Simulation summary

[r²SCAN+rVV10] clean (110) surface of tungsten, bis(tert-butylimido)bis(dimethylamido)molybdenum adsorbed on a full inhibitor layer of acetylacetone (enol) (bound by Hacac → C5H7O2* + ½ H2; 2.7 per nm²), less one molecule per cell,, 1.48 nm² cell (remark: the inhibitors move aside, over an unknown barrier): nearest-neighbour distance from the molecule's Mo to surface W = 2.99 Å, nearest-neighbour distance from the molecule's N to surface W = 1.98 Å, precursor Mo height above the top non-hydrogen atom of the undisturbed layer = -0.3 Å, Bader charge of the adsorbate = -0.56 e